| Compound | System | Method | Remark | Result |
|---|---|---|---|---|
| pristine Mo(110) after an uptake of 10.7 F atoms nm⁻² | recoil ejection of F from the surface, outermost surface F, 2-fold coordinated to Mo, kicked straight out along the normal, lateral cell area 0.84 nm², 0 K | r2SCAN molecular dynamics | this method missed its lab check on differences between elements' cohesive energies | Eth for recoil ejection 5.36 eV; minimum recoil energy for ejection over the removal energy at frozen geometry 1.03 |
| H-saturated Si(111) (one H per surface Si) after addition of 3.5 H/nm² | recoil ejection of H from the surface, primary knock-on atom H in the topmost position, 1 H–Si bond to the slab, directed along the normal toward vacuum, 1.15 nm² cell, 0 K | r2SCAN molecular dynamics | this method missed its lab check on differences between elements' cohesive energies | Eth for recoil ejection 4.00 eV; minimum recoil energy for ejection over the removal energy at frozen geometry 1.10 |
| pristine Ge(100) in the p(2×2) buckled-dimer reconstruction after an uptake of 1.6 O atoms nm⁻² | recoil ejection of GeO from the surface, collective kick of the GeO unit (shared ligands in) along the surface normal, outward, 3 Ge–Ge, 1 Ge–O and 1 O–Ge bonds to the surface, Ge at −0.82 Å relative to the highest atom, 1.28 nm² cell, 0 K | r2SCAN molecular dynamics | this method missed its lab check on differences between elements' cohesive energies; may be off, as the trajectory didn't conserve energy well; the threshold for a recoil of one of its atoms alone could be quite different | Eth for recoil ejection 6.50 eV; minimum recoil energy for ejection over the removal energy at frozen geometry 1.21 |
| initially bare β-Si3N4(10-10), then modified (added HF: 6.8 per nm²) | recoil ejection of NH3 from the surface, outward-normal kick to the whole NH3, not covalently bound, N 0.69 Å below the topmost atom, 1.32 nm² surface cell at 0 K | r2SCAN molecular dynamics | not checked against measurements; may be off, as the trajectory didn't conserve energy well; the threshold for a recoil of one of its atoms alone could be quite different | Eth for recoil ejection 0.480 eV; minimum recoil energy for ejection over the removal energy at frozen geometry 0.88 |
| rearranged form of amorphous HfO2 with F, then modified (O replaced by 2 F: 5.0 per nm²) | recoil ejection of HfF5 from the surface, HfF5 with its shared ligands kicked outward normal to the surface, its Hf bonded to 2 surface F atoms and its F atoms making 4 bonds to surface Hf, Hf 1.82 Å under the uppermost atom, 1.19 nm², 0 K | r2SCAN molecular dynamics | not checked against measurements; may be off, as the trajectory didn't conserve energy well; a learned potential made the glass; the threshold for a recoil of one of its atoms alone could be quite different | threshold energy for recoil ejection of Hf in the form of HfF4 7.52 eV |
| pristine W(211) | recoil ejection of W from the surface, surface-normal outward recoil of the topmost W (8 W-W bonds to the surface), lateral cell 0.98 nm², 0 K | r2SCAN molecular dynamics | this method missed its lab check on differences between elements' cohesive energies; the free atom's calculated spin isn't the real one's | Eth for recoil ejection 10.3 eV; minimum recoil energy for ejection over the removal energy at frozen geometry 1.07 |
| initially bare monoclinic ZrO2(-111), then modified (O replaced by 2 F: 0.8 per nm²) | recoil ejection of ZrF from the surface, kick along the outward normal to the group ZrF as a whole with ligands that it shared with its neighbours, which has 5 Zr-O, 1 Zr-F and 1 F-Zr bonds to the surface and whose Zr lies 1.15 Å below the highest atom, 1.33 nm² cell at 0 K | r2SCAN molecular dynamics | not checked against measurements; may be off, as the trajectory didn't conserve energy well; a weaker kick sends it skimming sideways, and might free it in the end; the threshold for a recoil of one of its atoms alone could be quite different | threshold energy for recoil ejection of Zr in the form of ZrF2O 20.4 eV |
| α-cristobalite SiO2(101) with 4.9 Si-CH3 per nm² | recoil ejection of Si(CH3) from the surface, entire Si(CH3) fragment knocked perpendicularly away from the surface, initially held by 3 Si–O bonds with its Si atom 2.42 Å lower than the highest atom, lateral cell area 1.63 nm², 0 K | r2SCAN molecular dynamics | not checked against measurements; a weaker kick already tears the group apart; the threshold for a recoil of one of its atoms alone could be quite different | threshold energy for recoil ejection of Si in the form of SiO 26.6 eV |
| pristine Al(111) after an uptake of 10.9 F atoms nm⁻² | recoil ejection of AlF from the surface, entire AlF fragment knocked perpendicularly away from the surface, initially held by 4 Al–F bonds with its Al atom 1.55 Å lower than the highest atom, lateral cell area 0.83 nm², 0 K | r2SCAN molecular dynamics | this method missed its lab check on differences between elements' cohesive energies; the threshold for a recoil of one of its atoms alone could be quite different | threshold energy for recoil ejection of Al in the form of AlF2 8.12 eV |
| clean α-Al2O3(0001) surface | recoil ejection of O from the surface, kick 50° from the outward normal at a random open azimuth to the O atom with 3 O-Al bonds to the surface, 0.14 Å below the highest atom, 1.37 nm² cell at 0 K | r2SCAN molecular dynamics | not checked against measurements | Eth for recoil ejection 14.4 eV; minimum recoil energy for ejection over the removal energy at frozen geometry 1.53 |
| clean InAs(110) | recoil ejection of In from the surface, In atom 0.72 Å below the topmost atom, with 3 In-As bonds to the surface, recoil along the outward surface normal, 1.57 nm² cell, 0 K | r2SCAN molecular dynamics | not checked against measurements | Eth for recoil ejection 6.19 eV; minimum recoil energy for ejection over the removal energy at frozen geometry 1.13 |
| fluorinated anatase TiO2(101), with 5.2 terminal F and 5.2 bridging F per nm² | recoil ejection of O from the surface, O atom 1.99 Å below the topmost atom, with 3 O-Ti bonds to the surface, recoil along the outward surface normal, 1.16 nm² cell, 0 K | r2SCAN molecular dynamics | not checked against measurements | Eth for recoil ejection 11.3 eV; minimum recoil energy for ejection over the removal energy at frozen geometry 1.32 |